Calculated properties

[transition-state theory with Eckart tunneling on PW6B95-D3(BJ)//ωB97X-D3(BJ)] gas-phase ligand exchange Ru(CH₂CHCH₂)₂(cod) + AlCl₃ ⟶ Ru(CH₂CHCH₂)Cl(cod) + Al(CH₂CHCH₂)Cl₂, cod: 1,5-cyclooctadiene (remark: not checked against measurements; in ωB97M-V at 300 °C it's limited by the products' separation, so only an upper bound): log₁₀[k∞(100 °C)/(cm³ molec⁻¹ s⁻¹)] = -23.1, log₁₀[k∞(200 °C)/(cm³ molec⁻¹ s⁻¹)] = -19.7, log₁₀[k∞(300 °C)/(cm³ molec⁻¹ s⁻¹)] = -17.4, log₁₀[k∞(400 °C)/(cm³ molec⁻¹ s⁻¹)] = -16.0
[transition-state theory with Eckart tunneling on PBE0-D3(BJ)//ωB97X-D3(BJ)] protolytic elimination of HBr from SiBr₂Cl₂ + HCl to form SiBrCl₃ in the gas phase (remark: the same calculation in ωB97M-V missed its lab check on rates): log₁₀[k∞(100 °C)/(cm³ molec⁻¹ s⁻¹)] = -34.1, log₁₀[k∞(200 °C)/(cm³ molec⁻¹ s⁻¹)] = -29.7, log₁₀[k∞(300 °C)/(cm³ molec⁻¹ s⁻¹)] = -26.7, log₁₀[k∞(400 °C)/(cm³ molec⁻¹ s⁻¹)] = -24.7
[transition-state theory with Eckart tunneling on r²SCAN-D4//ωB97X-D3(BJ)] gas-phase conversion of Ru(dmbd)(CO)₂ into RuH(dmbd)(PH₂)(CO)₂ through oxidative addition of PH₃, dmbd: 2,3-dimethylbutadiene (remark: the same calculation in ωB97M-V missed its lab check on rates; a lower saddle may exist; overstated, as the saddle lies below the reactants; may be far slower at low pressure; the pair may be trapped as a complex): log₁₀[k∞(100 °C)/(cm³ molec⁻¹ s⁻¹)] = -9.4, log₁₀[k∞(200 °C)/(cm³ molec⁻¹ s⁻¹)] = -9.8, log₁₀[k∞(300 °C)/(cm³ molec⁻¹ s⁻¹)] = -10.4, log₁₀[k∞(400 °C)/(cm³ molec⁻¹ s⁻¹)] = -10.8
[transition-state theory with Eckart tunneling on PW6B95-D3(BJ)//ωB97X-D3(BJ)] protolytic elimination of HCl from Zr(CH₃O)Cl₃ + CH₃OH to form Zr(CH₃O)₂Cl₂ in the gas phase (remark: the same calculation in ωB97M-V missed its lab check on rates): log₁₀[k∞(100 °C)/(cm³ molec⁻¹ s⁻¹)] = -15.8, log₁₀[k∞(200 °C)/(cm³ molec⁻¹ s⁻¹)] = -15.4, log₁₀[k∞(300 °C)/(cm³ molec⁻¹ s⁻¹)] = -15.1, log₁₀[k∞(400 °C)/(cm³ molec⁻¹ s⁻¹)] = -14.9